## GeNi2Sr(11-20) slab (R-3m), film thickness 8.2 Å
MS-B86bl results
computed band gap: 0.00 eV

## Ca2Au6Sb, (10-10) film, about 11 Å thick (on the ordered crystal's own axes), with Pt for the outermost Au
HSE06 results
computed band gap: 0.00 eV

## CdInPSe, (11-20) film, film thickness ~8 Å, plane indexed on the ordered lattice, Sb replacing the outermost P atoms
r2SCAN results
computed band gap: 1.58 eV

## FeCo5Ga6 (Immm)
HISS results
computed band gap: 0.00 eV

## PtNiRu2 (P4mm)
r2SCAN results
computed band gap: 0.00 eV

## Sc8TaSbS4 (Amm2)
HSE06 results
computed band gap: 0.00 eV

## Mg2O4Zr (C2/m)
HSE06 results
computed band gap: 5.58 eV

## Au8Ga2Sb (C2/m)
HSE06 results
computed band gap: 0.00 eV